Computed values

Si(100)-2×1 surface saturated with H–Si–Si–OH dimers, all oriented the same way within a row, surface Si atom (bonded to H and 2 Si, and to C of the adsorbate; 1.4 Å below the adsorbate-free surface's top heavy atom) beside reacted CO (inserted into a surface Si-Si bond), surface coverage 0.85 nm⁻² by r²SCAN ΔSCF on r²SCAN+rVV10 geometries (remark: other products may be lower) => Si 2p3/2 BE (vs. E_vac of the adsorbate-free surface, one-point calibration to experiment) 103.92 eV, E_B(Si 2p3/2) − E_B(substrate Si 2p3/2) 0.35 eV, initial-state component of the Si 2p3/2 binding energy shift with respect to the substrate line -0.05 eV, final-state component of the Si 2p3/2 CLS (referenced to the substrate line) 0.40 eV
hydroxylated α-cristobalite SiO2(101) (single silanols, 4.9 OH/nm²), Si atom (in a molecule with no bond to the surface; bonded to 3 O and C) of intact adsorbed (3-aminopropyl)triethoxysilane, surface coverage 0.61 nm⁻² by PBEsol ΔSCF on r²SCAN+rVV10 geometries (remark: its lab check passed, but had no case like this) => Si 2p3/2 BE (vs. E_vac of the adsorbate-free surface, one-point calibration to experiment) 107.08 eV, E_B(Si 2p3/2) − E_B(substrate Si 2p3/2) -1.32 eV
clean (010)-oriented NiSi surface (Pnma convention, b shorter than a and c), surface Si atom (bonded to 4 Ni and Si, and to O of the adsorbate; 0.1 Å above the adsorbate-free surface's top heavy atom) beside intact adsorbed HCOOH, surface coverage 0.89 nm⁻² by PBEsol ΔSCF on r²SCAN+rVV10 geometries (remark: its lab check passed, but had no case like this; the thin slab distorts; the surface is metastable, as it has a lower form) => BE(Si 2p3/2) relative to the Fermi edge with single-line experimental calibration 100.03 eV, E_B(Si 2p3/2) − E_B(substrate Si 2p3/2) 0.27 eV